Computed values

We ran LDA+SOC on HfZrN2 (P-6m2) (-3.6% biaxial strain in the (0001) plane, other dimensions held) and found that its density of states within about 0.2 eV of the Fermi level is 0.264 states/eV per atom.

We ran MACE-MPA-0 (machine-learned potential) on LiAgCS₃ (Cc) and found that its volume is 19.4 Å³/atom.